Simulation summary

| Crystal | Space group | Functional | Result |
|---|---|---|---|
| Pd2SnTe | P21/c | DFT-r2SCAN | nearest-neighbour Pd–Te distance 2.65 angstrom; nearest-neighbour Pd–Sn distance 2.70 angstrom |
| Na2Tl2Se3 | C2/m | r2SCAN+rVV10 | nearest-neighbour Tl–Se distance 2.76 angstrom; nearest-neighbour Na–Se distance 2.96 angstrom |
| AuCu4Nd | F-43m | DFT-r2SCAN | nearest-neighbour Cu–Cu distance 2.50 angstrom; nearest-neighbour Cu–Au distance 2.97 angstrom; nearest-neighbour Nd–Cu distance 2.98 angstrom |
| CoThSiC | P4/nmm | DFT-r2SCAN | nearest-neighbour Si–C distance 1.87 angstrom; nearest-neighbour Co–Si distance 2.25 angstrom; nearest-neighbour Th–C distance 2.47 angstrom |